Computed values

Compound	Space group	System	Functional	Remark	Result
acetylacetone (enol) adsorbed on hydroxylated monoclinic HfO2(001), with 7.6 bridging OH per nm²	-	molecular adsorption, coverage 0.95 nm⁻²	RPA+rSE@PBEsol//r2SCAN+rVV10	not checked against measurements; at best metastable, as a reacted form is lower in r2SCAN+rVV10	adsorption energy, negative when adsorption is favourable -1.18 eV
amorphous SiO2 (4.1 OH/nm²)	-	etch step (*O)3Si(OH) + HF(g) → (*O)3SiF + H2O(g) (HF replacing OH), Si site with initial Si–O bond lengths of 1.59, 1.61, 1.64 and 1.65 Å, cell area 1.45 nm²	r2SCAN+rVV10	one patch of a glass that a learned potential made; one site of one small amorphous model; the surface is metastable, as it has a lower form	d(Si–F) of the new bond in the product 1.57 Å
O vacancy with added NH near the a-HfO2/a-In2O3 interface	-	within non-crystalline In2O3, 2.4 Å from interface no. 1	r2SCAN meta-GGA	one site in one model; a metastable level in HSE06; the glass itself may hold the carrier; the passivant doesn't stay bonded at the defect; the same calculation in HSE06 missed its lab check	(+1/0) charge transition level above the VBM of amorphous In2O3 0.90 eV
hydroxylated monoclinic ZrO2(-111) facet bearing 4.5 bridging OH groups per square nanometer	-	reaction Ru(chd)(CO)3 → Ru(chd)(CO)2* + CO (Ru(chd)(CO)3 = tricarbonyl(1,3-cyclohexadiene)ruthenium), surface cell area 1.33 nm²	r2SCAN+rVV10	-	Bader charge of the reacting O atom at the transition state -1.25 e; Bader charge of the reacting Ru atom at the transition state 0.87 e; Bader charge of the reacting C atom at the transition state 0.98 e
gaseous SbO	-	name: antimony monoxide	PBE0-D3(BJ)//ωB97X-D3(BJ)	not checked against measurements	vertical IE 8.23 eV; adiabatic ionization energy (AIE) 8.19 eV; electron affinity at the fixed neutral geometry 1.51 eV; AEA 1.61 eV; vertical detachment energy of the anion 1.65 eV
Si	Fd-3m	in tension along [111], other stresses relaxed	RPBE	-	true axial stress σt under 1% tensile strain 1.71 GPa; true axial stress σt under 2.5% tensile strain 4.18 GPa; true axial stress σt under 5% tensile strain 8.03 GPa; true axial stress σt under 7.5% tensile strain 11.4 GPa; true axial stress σt under 10% tensile strain 14.3 GPa; true axial stress σt under 12.5% tensile strain 16.5 GPa
gaseous Ti(allyl)Cl3	-	name: (allyl)trichlorotitanium	B2GP-PLYP-D3(BJ)//ωB97X-D3(BJ)	not checked against measurements	vertical IE 9.12 eV; adiabatic ionisation energy to the rearranged cation 8.90 eV; electron affinity at the fixed neutral geometry 1.76 eV; AEA 2.21 eV; vertical detachment energy of the anion 2.54 eV
acid hydrolysis of the Si-O bond in SiF3-OB(OH)2 (a borosilicate glass cluster model) with H3O⁺ in aqueous solution	-	with 3 extra explicit water molecules and 1 M etchant, via an associative route	ωB97M-V/C-PCM//B3LYP-D4	this method missed its lab check; a lower path may exist; probably too high, as the hydronium must stay beside the bond	ΔG‡ at 25 °C (maximum rise in G from the reactants or any prior minimum) 80.5 kJ mol⁻¹; lg(k/s⁻¹) per bond from Eyring theory at 25 °C and c(etchant) = 1 mol/L -1.3
wurtzite GaN with Mg on 8.33% of the cation sites and Nb on 4.17% of the cation sites	-	stress-free, one quasi-random Ga42Mg4Nb2N48 cell, uniform polarization reversal through the layered hexagonal structure	r2SCAN+rVV10	-	average volume per cation in the transition-state structure 22.45 Å³; c/a at the transition state 1.400; calculated VBM–CBM gap (at the transition state) 1.85 eV
free pair of neutral helium and barium atoms	-	lowest-energy electronic solution found, classical scattering integral over the repulsive part of the pair potential, Ba impact on He at rest, energy as E_lab	scalar-relativistic r2SCAN	not checked against measurements	−(1/N)(dE/dx)_n at E = 3531 eV 396 eV Å²; −(1/N)(dE/dx)_n at E = 10593 eV 587 eV Å²; −(1/N)(dE/dx)_n at E = 35309 eV 765 eV Å²; −(1/N)(dE/dx)_n at E = 105928 eV 859 eV Å²
reaction [SeO(OH)2](aq) ⇌ [SeO2(OH)]⁻(aq) + H⁺(aq)	-	-	ωB97M-V/SMD//B3LYP-D4 with no outer waters and a literature proton hydration energy	this method missed its lab check; the method's mean absolute error on like measurements is 4.1 log units	negative base-10 logarithm of the acid dissociation constant at 25 °C 3.9; standard Gibbs energy of reaction (ΔrG°) at 25 °C 22.0 kJ mol⁻¹
the aqueous cleavage of the Si-O bond of Si(OH)3-OSi(OH)3 (a cluster model of SiO2) by HF with H3PO4	-	3 further explicit waters, etchant at 1 mol/L, its parts already together, associative path	ωB97M-V/SMD//B3LYP-D4	this method missed its lab check	Eel(product complex) − Eel(separated reactants) -71.0 kJ mol⁻¹